{"formula": "C4H3KN2O2S", "sg": "P2/c", "xc": "r²SCAN+rVV10", "second-order elastic constant C44 [GPa]": 10.1, "second-order elastic constant C55 [GPa]": 13.6, "second-order elastic constant C66 [GPa]": 8.6, "second-order elastic constant C15 [GPa]": -6.2, "second-order elastic constant C25 [GPa]": 3.5, "second-order elastic constant C35 [GPa]": -5.7}